Simulation summary

Calculations on a freestanding (100) thin film (t = 5.01 nm) of Ir in Fm-3m, no. 225 (26-layer slab) with PBEsol + non-self-consistent spin-orbit coupling on rescaled r²SCAN geometries yield a N(EF) of 0.954 states/(eV atom).

Calculations on an O atom (bonded to 2 In and 1 Ga; 2.76 Å from the defect) at interstitial H (charge -1; as H on metal; nearest metals In at 1.9 Å, In at 2.0 Å, Ga at 3.2 Å, Ga at 3.2 Å and In at 3.5 Å) in amorphous indium-gallium oxide (1:2 In:Ga) with HSE06 on r²SCAN geometries (remark: such values missed their lab check; a learned potential made the glass; usually not the lowest form at this charge; includes a lasting rearrangement of the glass) yield a ¹⁷O C_Q of 5.07 MHz.

Calculations on wurtzite Al0.67Sc0.33N with Mg on 4.17% of the cation sites and Hf on 4.17% of the cation sites (stress-free, one quasi-random Al28Sc16Hf2Mg2N48 cell, uniform polarization reversal through the layered hexagonal structure) with r²SCAN+rVV10 yield a mean anion travel with respect to the cation sublattice of 1.002 angstrom and an effective charge of an anion over its travel of -3.04 e.

With DD-PBE0 on HSE06 geometries, we obtain for Ge on Si's site next to vanadium (V, which isn't a vacancy) on Si's site in 4H-SiC in P63mc (4H polytype, charge 0, spin 1/2, on the hexagonal site of Si and the quasi-cubic site of Si, about Cs symmetry, nucleus: C with 3 Si at 1.86 to 1.89 Å and 1 V at 1.95 Å, 1.95 Å from the atom with the most spin) a ¹³C Fermi contact term a of -16.4 MHz, an anisotropic ¹³C HFC A_aniso (A∥ = A_iso + 2A_aniso) of -0.82 MHz and a net spin within the atom's Voronoi cell of -0.015 electrons.

With HSE, we obtain for a defect pair of an oxygen monovacancy and a zirconium-for-lanthanum substitution (V_O–Zr_La) in hexagonal La2O3 in P-3m1, no. 164 (charge -2, spin 3/2, on the O site with 4 La at a mean 2.39 Å, about C3v symmetry, nucleus: O with 1 Zr at 2.06 Å and 3 La at 2.41 to 2.61 Å, 2.61 Å from the atom with the most spin, mean of 3 alike) a local p-channel spin population (PAW-sphere projection) of 0.027 electrons.

Calculations on an O atom (bonded to 2 In and 1 Ga; 2.96 Å from the defect) (the lower in coupling of 2 such) at interstitial H (charge -1; as H on metal; nearest metals In at 1.8 Å, In at 2.0 Å, Ga at 3.1 Å, Ga at 3.5 Å and Ga at 3.7 Å) in amorphous indium-gallium oxide (1:1 In:Ga) with r²SCAN (remark: such values missed their lab check; a learned potential made the glass; usually not the lowest form at this charge; the sign means little, as η is near 1) yield a ¹⁷O C_Q of 2.86 MHz and an electric field gradient asymmetry parameter of 0.92.

Calculations on a defect pair of a zirconium-for-yttrium substitution and a fluorine-for-oxygen substitution (Zr_Y–F_O) in cubic Y2O3 (charge -1, spin 1/2, on the Y site with 6 O at a mean 2.28 Å, about C1 symmetry, nucleus: F with 3 Y at 2.27 to 2.38 Å, part of the defect, 2.31 Å from the atom with the most spin) with HSE (remark: in a test radical the isotropic part was over 25% off the all-electron value) yield a ¹⁹F isotropic hyperfine interaction A_iso of 10.9 MHz and a ¹⁹F axial hyperfine parameter (A∥ − a_iso)/2 of 2.05 MHz.

With PW6B95-D3(BJ)//ωB97X-D3(BJ), we obtain for the protonolysis reaction VOCl3(g) + HCOOH(g) → VO(HCOO)Cl2(g) + HCl(g) (remark: the same calculation in ωB97M-V missed its lab check on activation energies) an enthalpy of activation at 298 K (singlet pathway, from separated reactants) of 28.7 kJ/mol.

With rev-vdW-DF2, we obtain for the band of the Si-C stretch of CH2 bonded to C and Si (one mode per cell) at the reacting site after the step O-H* + Si(nPr)Cl3 → O-Si(nPr)Cl2* + HCl on hydroxylated (-111) face of monoclinic-phase HfO2 with singly coordinated OH at 2.3 nm⁻² and bridging OH at 2.3 nm⁻² (supercell cross-section 1.3 nm²) (remark: the product may have lower forms) an average length of the bonds undergoing the stretching vibration of 1.900 angstrom.

With r²SCAN on r²SCAN+rVV10 geometries, we obtain for a Cl atom (bonded to Ti of the surface; one of 2 alike) of reacted MoCl5 (split into Cl3Mo (on Si and Ti) and 2 × Cl (on Ti)) on bare C54-TiSi2(001) (coverage 0.64 per nm²) (remark: the thin slab distorts; the surface is metastable, as it has a lower form; may be in another magnetic state; other products may be lower) a Bader effective charge of chlorine in the ground state of -0.61 e, a Bader atomic charge q(Cl) in the core-hole final state, hole charge counted of 0.00 e, a ΔN_Bader of the adsorbate (core-hole state minus ground state, overestimates charge transfer) of 0.51 and a full span of initial-state Cl 2p3/2 XPS shifts within the set of like atoms (highest − lowest) of 0.05 eV.

Calculations on an ordered monolayer of the carboxylic acid C11H5F17O2 (R-COOH → RCOO* + H*, R = 1H,1H,2H,2H-perfluorodecyl, H* on a surface anion) on bare monoclinic ZrO2(001) (3.73 molecules per nm², 1 per cell) with BEEF-vdW on rev-vdW-DF2 geometries (remark: this kind of calculation missed its lab check; such changes were mostly too negative; the surface may rebuild to a lower form; includes a rearrangement of the surface) yield a coating-induced vacuum level shift without band bending of 0.39 eV.

With r²SCAN, we obtain for the Cl_O defect in a-In-Ga-Zn-O with a cation ratio of In:Ga:Zn = 1:2:1 (O site, original bond lengths 1.99 Å (Zn), 2.16 Å (In), 2.18 Å (Ga), 2.23 Å (In)) (remark: a learned potential made the glass; not checked against measurements; one site in one model; may include the glass's own relaxation) a Fermi level, counted upwards from the conduction band minimum, at which the ion takes two electrons and parts into a neutral O vacancy and a distant ion (charge +1) of 0.11 eV.

With rev-vdW-DF2, we obtain for cyclo[C(CH2CH3)(SiI2)CHCHCHCH] adsorbed on Co/Si-terminated CoSi2(110) (remark: some starts fell apart, so it may be short-lived) a longest intra-adsorbate Si-I bond length of 2.65 angstrom.

Calculations on the band of the Si-H stretch of SiH3 bonded to O (the 3rd highest in wavenumber of 3 such; one mode per cell) at the reacting site before the step O-H* + O-SiH3* → (O)2SiH2* + H2 (earlier: SiH3(NiPr2) binds at O-H and loses NiPr2 as HNiPr2) on amorphous InGaZnO4 with a surface OH density of 6.9 nm⁻² (supercell cross-section 1.2 nm²) with rev-vdW-DF2 (remark: not checked against measurements; one small patch, and a learned potential made the glass) yield an out-of-plane IR intensity per cell of 1.2 km/mol.

With rev-vdW-DF2, we obtain for cyclic CH2CH2CH2CHCH adsorbed on Al-terminated Ni2Al3(10-11) (remark: this method missed its lab check on binding energies) a ΔG of adsorption at 200 °C and a pressure of 10 Pa, harmonic adsorbate model of -0.32 eV, a ΔG of adsorption at 300 °C and a pressure of 10 Pa, harmonic adsorbate model of -0.04 eV and a ΔG of adsorption at 400 °C and a pressure of 10 Pa, harmonic adsorbate model of 0.23 eV.

With r²SCAN molecular dynamics, we obtain for the N primary knock-on atom (PKA) in BN (hexagonal BN structure, atom with 3 B neighbours, 192 atoms at 0 K, lattice from r2SCAN+rVV10, recoil direction [0.76 -1 0.24 -0.22] (24° from a bond), passing 0.6 Å from the B atom 1.3 Å along the path) a maximum displacement of the primary knock-on atom after a recoil of 35.7 eV of 3.03 angstrom.

With rev-vdW-DF2, we obtain for the band of the antisymmetric deformation of CH3 bonded to N (mixed with the umbrella of CH3 bonded to N; 12 modes per cell) at the reacting site after the step Ge-H* + Hf(NMe2)4 → Ge-Hf(NMe2)3* + HNMe2 on H-passivated Ge(111) surface with one H bonded to each top-layer Ge (supercell cross-section 1.2 nm²) (remark: the product may have lower forms) an intensity-weighted band center in the harmonic approximation of 1435 1/cm.

Calculations on the reaction CoCp2 → Co(C5H5)* + C5H5* (dissociative adsorption) on bare Si(100), with buckled dimers (p(2×2)) (1.18 nm² cell) with r²SCAN+rVV10 (remark: its electronic state is in doubt; the saddle covers only part of the step) yield a zero-point vibrational energy (ZPVE) correction to the barrier height, measured from the adsorbed state of -0.08 eV and a ΔZPE of the transition state relative to the separated reactants of -0.01 eV.

Calculations on the reaction SiH2I2* → SiHI2* + H* on Si-terminated PtSi(011) (axes b < a < c) precovered with 17.7 Pt per nm² (cell cross-section 1.58 nm^2) with RPBE//rev-vdW-DF2 (remark: not checked against measurements; an adsorbed state may be short-lived; it may split as it lands; a pose with a barely broken bond is lower) yield a reaction energy for separately adsorbed reactants and products of -1.21 eV.

With r²SCAN, we obtain for Al migration by the interstitial mechanism in RuSi in Pm-3m (remark: not checked against measurements) a migration barrier in all three dimensions of 2.09 eV, a dissolution energy of Al at the rate-limiting saddle point (reference: bulk aluminum) of 7.86 eV, a relative energy of the true interstitial configuration, referenced to the most stable configuration with the atom on a host site of 2.07 eV and an interstitial migration energy Em along a path that never takes a substitutional site of 0.83 eV.

Calculations on potassium at an interstitial site (K_i) in cubic AlP (best-case growth conditions for incorporation, μ_K = -0.47 eV with the elemental standard state as zero) with r²SCAN with HSE06 band edges (remark: a lower state may be missing; not checked against measurements) yield a formation energy in the +1 charge state with the Fermi level at the valence band maximum of 2.69 eV and a formation energy (EF = Eg/2) of 3.84 eV.

Calculations on the surface step MoCl4* + Si* → MoCl3* + SiCl* on an Mo(321) slab carrying 5.4 preadsorbed Si atoms per nm² (cell cross-section 1.11 nm^2) with harmonic transition-state theory on rev-vdW-DF2 (remark: this method missed its lab check on clean surfaces' barriers; it may split as it lands; may be too fast, as any rise to the separated fragments isn't counted) yield a lg(kf/s⁻¹) at 200 °C, site-normalised, unit coverages of 8.6, a lg(kf/s⁻¹) at 300 °C, site-normalised, unit coverages of 9.3 and a lg(kf/s⁻¹) at 400 °C, site-normalised, unit coverages of 9.8.

With r²SCAN-D4//rev-vdW-DF2, we obtain for solid Re(C5H4NO)(CO)4 (C5H4NO has SMILES [O-]C=C1C=CC=N1) (molecular crystal, space group P21/c, 4 formula units per primitive cell) (remark: the same calculation in rev-vdW-DF2 missed its lab check on differences between like compounds; a free molecule wasn't fully relaxed) a static-lattice sublimation energy of 92.4 kJ/mol, a ΔH_subl at T = 298 K of 87.4 kJ/mol and a change in D4 dispersion energy on sublimation (static, gas minus crystal) of 58.5 kJ/mol.

Calculations on Ta on the W site at the (112)[1-10] symmetric tilt grain boundary in C11b WSi2 (one impurity atom per 0.82 nm²) with GGA-PBEsol (remark: not checked against measurements) yield a Δ(2γ_int) per solute atom in the Rice-Wang model, solute at its most stable site on either fracture surface (negative = embrittling) of 0.43 eV.

Calculations on a Zn atom (bonded to 4 O; 3.84 Å from the defect) at an O vacancy (charge +2; the missing O was bonded to 1 Ga and 2 Zn; nearest metals Zn at 2.3 Å, Zn at 2.4 Å, Zn at 2.9 Å, Ga at 3.0 Å and Ga at 3.1 Å) in amorphous InGaZnO_x (In/Ga/Zn molar ratio 1/3/6) with LAK on r²SCAN geometries (remark: such values missed their lab check; a learned potential made the glass; includes a lasting rearrangement of the glass) yield an electric quadrupole interaction constant C_Q(⁶⁷Zn) of 30.6 MHz.

Calculations on a defect pair of a magnesium-for-silicon substitution and a carbon-for-oxygen substitution (Mg_Si–C_O) in α-quartz SiO2 in P3_221, no. 154 (minimum-energy configuration at every charge state) with r²SCAN (remark: depends on the cell's size; the supercell may bias an open shell's anisotropy; not checked against measurements) yield a gradient of formation energy against tensile biaxial strain, (001) plane, charge +1, p-type limit (EF at VBM) of 75 meV/%, a rate of change of the formation energy with uniaxial-stress tensile strain along [100], q = +1, Fermi energy at the valence band edge, lowest value over orientations of -21 meV/% and a formation energy change per unit tensile strain under [100] uniaxial stress, highest value over orientations, q = +1, EF at the valence band maximum of 127 meV/%.

With r²SCAN, we obtain for an O atom (bonded to 4 Ga at 1.88 to 2.28 Å) in amorphous indium-gallium oxide (3:1 In:Ga) (pristine, quenched model 6) (remark: such values missed their lab check; a learned potential made the glass) a ¹⁷O C_Q of 1.29 MHz and an electric field gradient asymmetry parameter of 0.89.

Calculations on a 4-atom W cluster on bare α-MoO3(010) (lowest form found, unreacted with the surface) with rev-vdW-DF2 (remark: the same calculation in r2SCAN+rVV10 missed its lab check; an atom lies within the surface; includes a change of depth between the clusters; a larger cell may hold a lower, longer shape; rests on an intact structure that is metastable against reacting with the surface) yield a binding energy relative to separate adsorbed clusters of 2 and 2 atoms (positive if bound) of -0.27 eV.

With ωB97M-V/C-PCM//B3LYP-D4, we obtain for the aqueous cleavage of the Ge-O bond of Ge(SiH3)3-OH (a cluster model of SiGe) by HCl (3 further explicit waters, etchant at 1 mol/L, its parts already together, associative path) (remark: this method missed its lab check) a Gibbs energy change ΔG for forming the prereaction complex from the separated reactants at 25 °C of 5.0 kJ/mol, a Gibbs energy of activation Δ‡G for TS1 measured from the isolated reactants (formation of the Ge-Cl bond, 25 °C) of 15.5 kJ/mol, a ΔG(INT) vs. separated reactants (adduct, 25 °C) of -24.0 kJ/mol and a Gibbs free energy change from the separated reactants to the product complex at 25 °C of -25.9 kJ/mol.

Calculations on [VO(C3H2O4)(H2O)3](aq) (distorted octahedral, doublet, ligand bound by 2 carboxyl O; ligand, in any protonation state: malonate) with B3LYP-D4/C-PCM with no outer waters yield a shortest V–ligand bond distance among the carboxyl O donors of 1.946 angstrom, a largest distance from V to a coordinated carboxyl O atom of 1.951 angstrom, a V–O_oxo distance of 1.589 angstrom, a shortest bond distance between vanadium and an aqua ligand of 2.093 angstrom and a d_max(V–OH2) of 2.330 angstrom.

With collision-limit rate theory on PBE0-D3(BJ)//ωB97X-D3(BJ), we obtain for the protonolysis reaction AlCl3(g) + CH3SH(g) → Al(CH3S)Cl2(g) + HCl(g) (remark: the same calculation in ωB97M-V missed its lab check on rates; no saddle was found, and the real rate may be far lower) a log10 of the upper-bound bimolecular rate constant in cm³/(molecule·s) at 100 °C (high-pressure limit) of -15.6, a log10 of the upper-bound bimolecular rate constant in cm³/(molecule·s) at 200 °C (high-pressure limit) of -14.4, a log10 of the upper-bound bimolecular rate constant in cm³/(molecule·s) at 300 °C (high-pressure limit) of -13.6 and a log10 of the upper-bound bimolecular rate constant in cm³/(molecule·s) at 400 °C (high-pressure limit) of -13.0.

Calculations on a manganese-for-aluminum substitution (Mn_Al) in corundum (Al2O3) (net charge 0, spin quantum number 2, approx. C1 local symmetry) with HSE yield a total aluminum spin population of 0.03 electrons, a total manganese spin population of 3.73 electrons and a total oxygen spin population of 0.24 electrons.